Simulation summary

- non-crystalline SiO₂ with 4.1 surface OH groups per square nanometer, reaction O-H* + HfCp(NMe2)3 → O-Hf(C5H5)(NMe2)2* + HNMe2 (HfCp(NMe2)3 = (cyclopentadienyl)tris(dimethylamido)hafnium) at a full inhibitor layer of benzotriazole (bound by benzotriazole + OH* → C6H4N3* + H2O; 2.1 per nm²), 1.45 nm² supercell: r2SCAN+rVV10 (remark: not checked against measurements; from a constrained structure, not a true saddle; one patch of a glass that a learned potential made; the slab has a lower form; the top may be a constrained point on the way into the layer) transition-state energy (relative to the separated reactants) -0.65 eV, shift of the transition-state energy by the inhibitor (inhibited less uninhibited surface, each at its best site) 0.95 eV
- interstitial Si atom in the subsurface layers of the Al/Ni-terminated NiAl(110) slab, Si areal density 1.4 nm⁻², energetically preferred site between 2.15 and 4.3 Å deep: rev-vdW-DF2 (remark: metastable, as a structure with a displaced host atom lies over 1 eV lower) vibrational frequency of Si in the fixed host (lowest of three modes) 304 cm⁻¹, vibrational frequency of Si in the fixed host (middle of three modes) 342 cm⁻¹, vibrational frequency of Si in the fixed host (highest of three modes) 492 cm⁻¹
- single Cu adatom on the Ta(100) surface: DFT (PBEsol) (remark: the same calculation in r2SCAN+rVV10 missed its lab check on barriers) hopping diffusion barrier in the easiest direction 0.752 eV
- amorphous InGaZnO4 of low density (5.24 g/cm³), Zn atom (neighbours O at 1.93, 1.93, 1.95 and 2.17 Å; nearest metal Ga at 2.85 Å; 2.53 Å from the defect) at interstitial H (charge +1; as a hydroxyl; nearest metals Ga at 2.5 Å, Zn at 2.5 Å, Zn at 2.9 Å, In at 3.1 Å and In at 3.4 Å): DFT (r2SCAN) (remark: not checked against measurements; a learned potential made the glass; without the cell's charged background, about 0.2 eV higher per unit of positive charge; with the core hole its sign may differ) initial-state Zn 1s binding-energy shift (relative to its element's mean in the defect-free film) 0.39 eV, initial-state Zn 1s binding-energy shift (relative to the same atom without the defect) -0.41 eV
- dissociative electron attachment to gas-phase C₅F₁₂ yielding F⁻ and CF₃CF₂CFCF₂CF₃, parent molecule: perfluoropentane: r2SCAN-D4//ωB97X-D3(BJ) (remark: not checked against measurements) thermochemical threshold energy at 0 K 1.38 eV
- one Cu adatom on 0.25 ML C/Ru(0001): r2SCAN+rVV10 (remark: the added element's arrangement is assumed) distance to the nearest C atom (at its lowest site) 1.93 Å, height above the clean surface's outermost atom (at its lowest site) 0.97 Å, Bader charge (at its lowest site) 0.36 e, magnitude of its Hirshfeld spin moment (at its lowest site) 0.01 μB
- non-crystalline Al₂O₃ with 7.2 surface OH groups per square nanometer, trimethylaluminium adsorbed on a full inhibitor layer of bis(dimethylamino)dimethylsilane (bound by SiMe2(NMe2)2 + H* → SiC4H12N* + C2H7N; 1.8 per nm²), less one molecule per cell,, 1.11 nm² supercell: r2SCAN+rVV10 (remark: one patch of a glass that a learned potential made; the slab has a lower form) shortest distance from the molecule's Al to the surface's O 1.91 Å, height of the precursor's Al above the undisturbed layer's top heavy atom -0.5 Å, net Bader charge of the adsorbed molecule 0.02 e
- adsorbed SiF₄ on silicon-terminated MoSi₂(10-11) (hexagonal polymorph): detailed balance with unit sticking on r2SCAN+rVV10//rev-vdW-DF2 (remark: the same calculation in rev-vdW-DF2 missed its lab check on binding energies) log10 of the desorption rate constant in s⁻¹ (200 °C) 12.6, log10 of the desorption rate constant in s⁻¹ (300 °C) 12.8, log10 of the desorption rate constant in s⁻¹ (400 °C) 13.0
- TiAl (space group P4/mmm, tetragonal), diffusion of interstitial N, fastest direction, in the (001) plane, at 1 bar N₂, assuming a dilute solution and no compound formation: PBEsol + harmonic transition-state theory on rescaled r2SCAN geometries and vibrations (remark: not checked against measurements; run without spin, though r2SCAN would give the crystal moments; reaching this path from the most stable site may cost more; beyond the dilute limit, so only a formal value) log10 of the permeability in atoms/(m s) (100 °C) 21.8, log10 of the permeability in atoms/(m s) (400 °C) 20.0, log10 of the permeability in atoms/(m s) (800 °C) 19.2
- Si₄O₅N₂ (amorphous), one H2O molecule: transition-state theory on PBE0-D3(BJ) on r2SCAN+rVV10 geometries (remark: not checked against measurements; a learned potential made the glass; may hold only below about 10^2 Pa; for the intact gas, which may also react with the glass; uncertain by an order of magnitude or more; a real film may be far more permeable; in some cells a lower path may be missing, or the top is approximate, as no saddle converged) log10 of the permeability in mol/(m s Pa) (dilute gas, 25 °C, median over 5 cells) -30.3
- surface step cyclo[C(CH₂CH₃)(SiI₂)CHCHCHCH]* → cyclo[C(CH₂CH₃)(SiI)CHCHCHCH]* + I* on the Ni-terminated δ-Ni₂Si(100) surface, axes b < a < c: harmonic transition-state theory on r2SCAN+rVV10//rev-vdW-DF2 (remark: the same calculation in rev-vdW-DF2 missed its lab check on barriers) log10 of the forward rate constant in s⁻¹ (200 °C) 10.0, log10 of the forward rate constant in s⁻¹ (300 °C) 10.4, log10 of the forward rate constant in s⁻¹ (400 °C) 10.7, log10 of the backward rate constant in s⁻¹ (300 °C, per site at unit coverages) 3.8
- HCOOH adsorbed on hydroxylated hexagonal La₂O₃(0001) with 10.0 OH per nm², coverage 0.83 per nm², reacted: split into CHO2 (on La) and H (on O), 1 O-H bond opened: RPBE-D3//r2SCAN+rVV10 (remark: not checked against measurements; one of several forms of this termination; the surface is metastable, as it has a lower form; other products may be lower) reactive adsorption energy from the gas (negative if exothermic) -1.64 eV
- RhF₆* + H* → RhF₅* + HF* on RhAl(110) (Al/Rh termination): harmonic transition-state theory on RPBE//rev-vdW-DF2 (remark: the surface itself rearranges; only an estimate, as no saddle converged) log10 of the backward rate constant in s⁻¹ (300 °C, per site at unit coverages) -10.1
- S⁻ formation from gaseous WO₂S by electron-induced ion-pair dissociation, leaving WO₂⁺: CCSD(T)//ωB97X-D3(BJ) (remark: not checked against measurements) thermochemical threshold energy at 0 K 11.05 eV
- clean tungsten (110) surface, reaction HfCp(NMe2)3 → Hf(C5H5)(NMe2)2* + NMe2* (HfCp(NMe2)3 = (cyclopentadienyl)tris(dimethylamido)hafnium) at a full inhibitor layer of diethyl sulfide (bound by Et2S → C2H5S* + C2H5*; 2.7 per nm²), 1.48 nm² supercell: optB88-vdW//r2SCAN+rVV10 (remark: not checked against measurements; from a constrained structure, not a true saddle; the inhibitors move aside, over an unknown barrier) transition-state energy (relative to the separated reactants) 1.93 eV, activation barrier (from the adsorbed state) 2.86 eV, shift of the transition-state energy by the inhibitor (inhibited less uninhibited surface, each at its best site) 4.16 eV
- MoP (space group P-6m2, hexagonal), freestanding 1.58-nm-diameter nanowire oriented along the [2-1-10] direction, Mo₂₂P₂₂ per period, 44 atoms in total: PBEsol on rescaled r2SCAN geometries (remark: functionals differ widely on its moments) largest atomic magnetic moment 0.00 μB
- m-ZrO₂ (space group P21/c) with substitutional Y at 12.5% and Ti at 6.25% of cation sites plus charge-compensating vacancies at 3.12% of O sites, fully relaxed Zr₂₆Y₄Ti₂O₆₂ supercell, one special quasi-random structure: r2SCAN+rVV10 mean Bader charge of Y 2.24 e, mean Bader charge of Zr 2.67 e, mean Bader charge of Ti 2.32 e, mean Bader charge of O -1.34 e
- amorphous 4:1:1 indium-gallium-zinc oxide, Ga atom (neighbours O at 1.88, 1.90, 1.92 and 1.96 Å; H at 1.79 Å; nearest metal In at 3.11 Å; 1.79 Å from the defect) at an O vacancy holding one H (charge +1; as H on metal; the missing O was bonded to 2 In, 1 Ga and 1 Zn; nearest metals Ga at 2.0 Å, Zn at 2.2 Å, In at 2.4 Å, In at 2.6 Å and In at 2.8 Å): DFT (r2SCAN) (remark: not checked against measurements; a learned potential made the glass; without the cell's charged background, about 0.2 eV higher per unit of positive charge; with the core hole its sign may differ) initial-state Ga 1s binding-energy shift (relative to its element's mean in the defect-free film) 0.14 eV, initial-state Ga 1s binding-energy shift (relative to the same atom without the defect) 0.26 eV
- amorphous 10:1:1 indium-gallium-zinc oxide, O atom (bonded to 3 In and 1 Zn; 2.78 Å from the defect) at an O vacancy (charge +2; the missing O was bonded to 3 In and 1 Zn; nearest metals Zn at 2.1 Å, In at 2.2 Å, In at 2.3 Å, In at 2.3 Å and Ga at 3.4 Å): LAK on r2SCAN geometries (remark: such values missed their lab check; a learned potential made the glass) quadrupole coupling C_Q of ¹⁷O 3.22 MHz
- bare Ir(111), I atom (bonded to 3 Ir of the surface; one of 2 alike) of reacted TiI4 (split into I2Ti (on Ir) and 2 × I (on Ir)), coverage 0.98 per nm²: PBEsol ΔSCF on r2SCAN+rVV10 geometries (remark: its lab check passed, but had no case like this; other products may be lower) core-level I 3d5/2 binding energy (from the Fermi level, calibrated to one measured line) 619.83 eV
- gas-phase reaction GaMe2(NCO) → GaMe2 + NCO: r2SCAN-D4//PBE0-D3(BJ) (remark: not checked against measurements) bond dissociation enthalpy at 298 K 441.1 kJ/mol
- gas-phase reaction AlMe2Et → AlMe2 + Et: a collision-limit estimate on r2SCAN-D4//PBE0-D3(BJ) (remark: not checked against measurements) log10 of an upper bound on the high-pressure rate constant in s⁻¹ (200 °C) -13.6, log10 of an upper bound on the high-pressure rate constant in s⁻¹ (300 °C) -8.0, log10 of an upper bound on the high-pressure rate constant in s⁻¹ (400 °C) -4.1
- zinc blende Al0.67Sc0.33N with Be on 4.17% of the cation sites and O on 4.17% of the anion sites, stress-free, one quasi-random Al30Sc16Be2N46O2 cell: r2SCAN+rVV10 effective coordination number of N 3.8, mean bond length of N 1.937 Å, effective coordination number of O 2.8, mean bond length of O 1.899 Å
- a-In-Ga-Zn-O (In:Ga:Zn = 3:1:2) containing an H_i defect, H attached to both Ga (1.58 Å) and In (2.23 Å), 2.64 Å from the closest O, charge state q = -1: DFT (r2SCAN) (remark: a learned potential made the glass; this method's wavenumbers just missed their lab check) highest harmonic wavenumber of H 1837 cm-1, Bader charge of H -0.43 e
- GaAs:Mg (F-43m, [Mg] = 1.4×10²¹ cm⁻³, 6.25% of the Ga sublattice), non-SOC calculation, ordered array of neutral impurities, host at its undoped r2SCAN lattice constants: DFT (r2SCAN) (remark: not checked against measurements) calculated band gap of the undoped host 0.925 eV
- free pair of neutral neon and ruthenium atoms, lowest unrestricted SCF solution located: scalar-relativistic r2SCAN net number of unpaired spins (0.6 Å apart) 2, net number of unpaired spins (0.7 Å apart) 2, net number of unpaired spins (0.8 Å apart) 2, net number of unpaired spins (0.9 Å apart) 2, net number of unpaired spins (1 Å apart) 2, net number of unpaired spins (1.1 Å apart) 2
- RhSi (space group Pnma, orthorhombic), (010) slab, axes: 5.6 × 3.1 × 6.4 Å: r2SCAN+rVV10//rev-vdW-DF2 (remark: not checked against measurements) surface energy 2.2 J/m²
- Cu2O(100) with 5.6 bridging OH per nm² (a model of copper's native oxide), H2 adsorbed on a full inhibitor layer of ethanol (bound by EtOH + OH* → C2H5O* + H2O; 5.6 per nm²), 1.43 nm² cell: transition-state theory on optB88-vdW//r2SCAN+rVV10 (remark: r2SCAN+rVV10 missed its lab check on layers' densities and losses) log10 of the rate constant of molecular desorption in s⁻¹ (150 °C) 11.9, log10 of the rate constant of molecular desorption in s⁻¹ (250 °C) 11.9, log10 of the rate constant of molecular desorption in s⁻¹ (350 °C) 11.8, log10 of the rate constant of molecular desorption in s⁻¹ (450 °C) 11.7
- vapor-phase conversion of Ir(CH₂CHCH₂)(CO)₃ and BH₃ into IrH(CO)₃ and BH₂CH₂CHCH₂ by exchange of ligands: r2SCAN-D4//ωB97X-D3(BJ) (remark: not checked against measurements; a lower saddle may exist) activation enthalpy at 298 K (from separated reactants, singlet path) 27.5 kJ/mol
- monoclinic HfO₂, P_Hf, lowest formation energy configuration for each q: hybrid DFT (HSE06) (remark: not checked against measurements) change in formation energy at a hydrostatic volume change of -1.5% (charge -1, Fermi level at the valence band top) 125 meV, change in formation energy at a hydrostatic volume change of +1.5% (charge -1, Fermi level at the valence band top) -102 meV, change in formation energy at -2% biaxial strain in the (001) plane (charge -1, Fermi level at the valence band top) 123 meV, change in formation energy at +2% biaxial strain in the (001) plane (charge -1, Fermi level at the valence band top) -192 meV, change in formation energy at -1% strain under uniaxial stress along [100] (charge -1, Fermi level at the valence band top) 108 meV, change in formation energy at +1% strain under uniaxial stress along [100] (charge -1, Fermi level at the valence band top) -109 meV
- CoTe2 (space group P-3m1), r2SCAN structure: r2SCAN + SOC + Boltzmann transport with a constant mean free path (remark: the same calculation in r2SCAN missed its lab check; without dispersion, so weakly bound layers or chains may lie too far apart; so anisotropic that a polycrystal's value can lie far from the mean) ordinary weak-field Hall coefficient at 295 K (negative if electron-like) (field along a) 2.51 ×10⁻¹⁰ m³/C, ordinary weak-field Hall coefficient at 295 K (negative if electron-like) (field along c) 4.26 ×10⁻¹⁰ m³/C, ordinary weak-field Hall coefficient at 295 K (negative if electron-like) (averaged over directions) 3.09 ×10⁻¹⁰ m³/C
- amorphous 2:2:1 indium-gallium-zinc oxide, O atom (bonded to 3 In and 1 Zn; 3.86 Å from the defect) at interstitial H (charge +1; as a hydroxyl; nearest metals Ga at 2.5 Å, Zn at 2.6 Å, In at 2.8 Å, In at 2.8 Å and In at 3.0 Å): HSE06 on r2SCAN geometries (remark: such values missed their lab check; a learned potential made the glass) quadrupole coupling C_Q of ¹⁷O -2.77 MHz